First-principles data

An O atom (neighbours Ga at 1.83 Å (which has 4 O), Ga at 1.88 Å (5 O), Zn at 2.04 Å (5 O), Ga at 2.13 Å (5 O)) in a-GaZnO (Ga:Zn = 5:1) (defect-free, quenched sample 6) was studied in r2SCAN (remark: not checked against measurements; a learned potential made the glass), where its O 1s binding energy shift in the initial-state approximation, relative to the O mean in the pristine film equals -0.02 eV.
An O atom (bonded to 2 In and 2 Zn; 2.70 Å from the defect) at an O vacancy holding one H (charge -1; as H on metal; the missing O was bonded to 1 In and 3 Zn; nearest metals Zn at 1.3 Å, In at 2.0 Å, Zn at 2.1 Å, Zn at 2.3 Å and Zn at 3.1 Å) in a-InZnO (In:Zn = 1:3) was studied in r2SCAN (remark: not checked against measurements; a learned potential made the glass; it may ionize in a larger cell; metals trap two of the electrons, and in HSE06 such forms are almost never as stable as charge +1; without the cell's charged background, about 0.2 eV higher per unit of positive charge; with the core hole its sign may differ), where its O 1s binding energy shift in the initial-state approximation, relative to the O mean in the pristine film equals 0.17 eV and its initial-state contribution to the O 1s binding energy shift, referenced to the same atom with no defect present equals 0.12 eV.
Within r2SCAN, an O atom (bonded to 2 In, 1 Ga and 1 Zn; 3.61 Å from the defect) at an O vacancy with one H 4.2 Å away (charge -1; as H on metal; the missing O was bonded to 2 In and 2 Ga; the metals nearest to the vacant site are In at 1.6 Å, Zn at 1.8 Å, Ga at 1.9 Å, Ga at 3.1 Å and Ga at 3.6 Å) in amorphous 2:3:1 indium-gallium-zinc oxide (remark: not checked against measurements; a learned potential made the glass; it may ionize in a larger cell; metals trap two of the electrons, and in HSE06 such forms are almost never as stable as charge +1; without the cell's charged background, about 0.2 eV higher per unit of positive charge; with the core hole its sign may differ) is found to have an O 1s binding energy shift in the initial-state approximation, relative to the O mean in the pristine film of -0.49 eV and an initial-state contribution to the O 1s binding energy shift, referenced to the same atom with no defect present of 0.12 eV.
Within r2SCAN, an O atom (bonded to 3 Ga; to 4 Ga without the defect; 2.30 Å from the defect) at an O vacancy holding one H (charge +1; as H on metal; the missing O was bonded to 3 Ga; nearest metals Ga at 1.9 Å, Ga at 2.1 Å, Ga at 2.1 Å, Ga at 3.0 Å and Ga at 3.2 Å) in amorphous Ga2O3 (remark: not checked against measurements; a learned potential made the glass; without the cell's charged background, about 0.2 eV higher per unit of positive charge; with the core hole its sign may differ) is found to have an O 1s binding energy shift in the initial-state approximation, relative to the O mean in the pristine film of -0.09 eV and an initial-state contribution to the O 1s binding energy shift, referenced to the same atom with no defect present of 0.27 eV.
An O atom (bonded to 1 In and 3 Zn; to 2 In and 2 Zn without the defect; 2.58 Å from the defect) at an O vacancy (charge +2; the missing O was bonded to 2 In and 2 Zn; nearest metals Zn at 2.3 Å, Zn at 2.3 Å, In at 2.7 Å, In at 3.0 Å and Zn at 3.0 Å) in a-InZnO (In:Zn = 1:2) was studied in r2SCAN (remark: not checked against measurements; a learned potential made the glass; without the cell's charged background, about 0.2 eV higher per unit of positive charge; with the core hole its sign may differ), where its O 1s binding energy shift in the initial-state approximation, relative to the O mean in the pristine film equals 0.34 eV and its initial-state contribution to the O 1s binding energy shift, referenced to the same atom with no defect present equals -0.25 eV.
An O atom (bonded to 2 Ga and 1 Zn; 3.23 Å from the defect) at interstitial H (charge +1; as a hydroxyl; nearest metals Zn at 2.4 Å, Ga at 2.5 Å, Ga at 2.8 Å, Ga at 2.8 Å and Ga at 2.9 Å) in a-GaZnO (Ga:Zn = 2:1) was studied in r2SCAN (remark: not checked against measurements; a learned potential made the glass; includes a lasting rearrangement of the glass; without the cell's charged background, about 0.2 eV higher per unit of positive charge; with the core hole its sign may differ), where its O 1s binding energy shift in the initial-state approximation, relative to the O mean in the pristine film equals 0.12 eV and its initial-state contribution to the O 1s binding energy shift, referenced to the same atom with no defect present equals 0.69 eV.
An O atom (bonded to 4 Zn; 3.46 Å from the defect) at interstitial H (charge -1; as a hydroxyl; nearest metals Zn at 2.2 Å, Zn at 2.3 Å, Zn at 2.3 Å, Zn at 2.4 Å and Zn at 2.5 Å) in a-GaZnO (Ga:Zn = 1:5) was studied in r2SCAN (remark: not checked against measurements; a learned potential made the glass; it may ionize in a larger cell; metals trap two of the electrons, and in HSE06 such forms are almost never as stable as charge +1; without the cell's charged background, about 0.2 eV higher per unit of positive charge; with the core hole its sign may differ), where its O 1s binding energy shift in the initial-state approximation, relative to the O mean in the pristine film equals -0.51 eV and its initial-state contribution to the O 1s binding energy shift, referenced to the same atom with no defect present equals -0.25 eV.
An O atom (bonded to 2 In and 1 Ga; 3.97 Å from the defect) at interstitial H (charge -1; as H on metal; nearest metals In at 1.9 Å, In at 1.9 Å, In at 2.4 Å, In at 3.1 Å and In at 3.2 Å) in a-InGaO (In:Ga = 3:1) was studied in r2SCAN (remark: not checked against measurements; a learned potential made the glass; usually not the lowest form at this charge; without the cell's charged background, about 0.2 eV higher per unit of positive charge; with the core hole its sign may differ), where its O 1s binding energy shift in the initial-state approximation, relative to the O mean in the pristine film equals -0.96 eV and its initial-state contribution to the O 1s binding energy shift, referenced to the same atom with no defect present equals -0.08 eV.